Q: What does AM05 give for CdS5Zn4 [I-4m2, No. 119] (remark: doubtful: it includes the strain energy of another functional's geometry)?
A: The formation energy is -0.70 eV/atom.